CaOs4Si2 (space group No. 65)
functional: DFT-r2SCAN
nearest-neighbour Si–Si distance: 2.43 Å
distance between the nearest osmium and silicon atoms: 2.46 Å
distance between the nearest calcium and silicon atoms: 3.05 Å

ScMg2Ni9 (space group No. 166)
functional: DFT-r2SCAN
nearest-neighbour Ni–Ni distance: 2.35 Å
distance between the nearest scandium and nickel atoms: 2.73 Å
distance between the nearest magnesium and nickel atoms: 2.74 Å

Y2Ge3 (space group No. 127)
functional: DFT-r2SCAN
Fermi-level density of states: 0.33 per eV per atom

Ca2MnPuO6 (space group No. 148)
functional: r2SCAN+U shifted to the HSE06 gap
ordinary index no at 589 nm (E ⊥ c): 3.25
c-axis refractive index at 589 nm: 3.07

Ca6RhAu2 (space group No. 189)
functional: DFT-r2SCAN
distance between the nearest calcium and rhodium atoms: 2.95 Å
distance between the nearest calcium and gold atoms: 3.09 Å

CsInP2Se7 (space group No. 5)
functional: r2SCAN+rVV10
energy separation ΔE to the next valence band: 0.14 eV

silver fluorosulfate (space group No. 4)
functional: DFT-r2SCAN
fluorine 2p occupation number per atom: 5.4
occupied F 2p band center relative to the valence band maximum: -6.20 eV

C8H8N2 (space group P212121)
functional: DFT-HSE06
calculated band gap: 3.85 eV